{"formula": "Nb₇S₁₂", "sg": "C2/m", "xc": "r2SCAN+D3(BJ)", "volume [Å³/atom]": 18.5}
{"formula": "BiSbSeTe₂", "case": "substitutional Br on the Te site (BrTe) (next to 3 Bi) in a sheet, dopant: Br, 25%", "xc": "PBEsol", "remark": "doubtful", "work function [eV]": 4.10}
{"formula": "HgTe₂Zn", "sg": "C222", "case": "neutral Te monovacancy (VTe) (site 2 of 2), 24-atom simulation cell", "xc": "PBE0-1/3", "computed widest gap near the Fermi level [eV]": 2.281, "computed gap between filled and empty levels [eV]": 2.281}
{"formula": "NbAu2", "sg": "P6/mmm", "case": "Ge substituting for Nb, 1 in 9", "xc": "PBEsol", "remark": "doubtful", "substitution energy [eV]": 1.35}
{"formula": "CaNRh", "sg": "P4/mmm", "case": "(110)-oriented surface, t_film = 10.1 Å", "xc": "HSE06", "work function [eV]": 3.44}
{"formula": "AlCu₇Y₂", "sg": "P4̄m2", "xc": "r2SCAN", "density of states within about 0.4 eV of the Fermi level [states/eV per atom]": 0.493}
{"formula": "FeNb₂S₆", "sg": "C2/m", "case": "atomically thin sheet, 1 ML", "xc": "SOGGA", "remark": "doubtful: it includes the strain energy of another functional's geometry", "energy of formation [eV/atom]": -0.83}
{"formula": "MoV₁₂W", "sg": "P1̄", "xc": "PBEsol", "density of states within about 0.4 eV of the Fermi level [states/eV per atom]": 1.415, "energy of mixing from V6Mo and V6W in the C2/m structure [meV/atom]": 0.158}
{"formula": "CaMnNiP2", "sg": "I-4m2", "case": "(100) surface, 3.8 Å film", "xc": "rMS-RPBEl", "remark": "doubtful: it includes the strain energy of another functional's geometry", "surface energy [J/m2]": 1.13}
{"formula": "Ir₃Ti₄", "sg": "P6₃/m", "xc": "PET-OMAD-S (machine-learned potential)", "remark": "without LO-TO splitting", "top optical phonon [cm-1]": 323}
{"formula": "Fe3Co3NiPt", "sg": "C2/m", "xc": "MACE-MPA-0 (machine-learned potential)", "energy of formation [eV/atom]": -0.04}
{"formula": "AuHgRbS₂", "sg": "P1̄", "case": "substitutional N on the S site (NS), substitution level 1/12", "xc": "HISS", "computed gap between filled and empty levels [eV]": 1.717, "net spin moment of the cell [μB]": 1, "largest spin moment on one atom [μB]": 0.635}
{"formula": "Mg2Pd4In3", "sg": "P-3m1", "case": "Ni substituting for Pd (14-fold site), 1 in 16", "xc": "HSE06", "substitution energy [eV]": 1.15}
{"formula": "GaAlNP", "sg": "Cm", "case": "S substituting for P (site 2 of 3), 1 in 9", "xc": "r2SCAN", "substitution energy [eV]": -0.32}
{"formula": "Ag₂SbSnTe₄", "sg": "P2/m", "xc": "LDA", "density of states within about 0.4 eV of the Fermi level [states/eV per atom]": 0.333}
{"formula": "Ca₂O₆SiSn", "sg": "C2/m", "xc": "B3LYP", "computed band gap [eV]": 4.80}
{"formula": "CuGaIrZn", "sg": "I4̄m2", "case": "(100)-oriented surface, t_film = 5.7 Å", "xc": "r2SCAN", "work function [eV]": 4.64}
{"formula": "B₂O₉S₂", "case": "neutral B monovacancy (VB) in a sheet, 52-atom simulation cell", "xc": "r2SCAN", "remark": "doubtful", "electron affinity [eV]": 9.18}
{"formula": "BN₄PSi", "sg": "R3", "case": "neutral interstitial F (Fᵢ), 49-atom supercell, referenced to the pure elements", "xc": "PBEsol", "defect formation energy [eV]": -1.49}
{"formula": "CGa₂La₂Ru₂", "sg": "C2/m", "case": "(010)-oriented surface, t_film = 10.6 Å", "xc": "r2SCAN", "computed band gap [eV]": 0.00}
{"formula": "Ge₇SSe₃Te₃", "sg": "Cm", "xc": "HSE06", "computed widest gap near the Fermi level [eV]": 0.814, "computed gap between filled and empty levels [eV]": 0.814}
{"formula": "CdNa₂O₄Ti", "sg": "I4̄", "xc": "MS-PBEl", "remark": "doubtful: it includes the strain energy of another functional's geometry", "energy of formation [eV/atom]": -2.04}
{"formula": "La5Ir2Zn5", "sg": "C2/m", "case": "(100) surface, 11.5 Å film", "xc": "MS-PBEl", "density of states within about 0.2 eV of the Fermi level [states/eV per atom]": 0.851}
{"formula": "InScZr₄", "sg": "C2/m", "case": "substitutional Hf on the Sc site (HfSc), substitution level 1/6", "xc": "HSE06", "substitution energy [eV]": 0.63}